Simulation summary

With HSE06@PBE, we obtain for Pb$_3$S$_2$Se (I4/mmm, tetragonal) (+1% biaxial strain in the (001) plane, other dimensions held) a calculated minimum direct band gap of 0.619 eV.

With B3PW91, we obtain for ordered In$_{0.5}$Ga$_{0.25}$Al$_{0.25}$N (P$\bar{4}$m2, tetragonal) a calculated minimum direct band gap of 2.095 eV.

Calculations on GaInO3 (R-3) with HSEsol yield a calculated minimum direct band gap of 3.473 eV. Experiment gives GaInO3 (β-Ga2O3 type, C2/m) a band gap of 3.3 eV (approximate).

Calculations on ordered In$_{0.375}$Ga$_{0.625}$Se$_{0.75}$S$_{0.25}$ (P3m1, trigonal) with r²SCAN+D4 yield a calculated minimum direct band gap of 1.220 eV.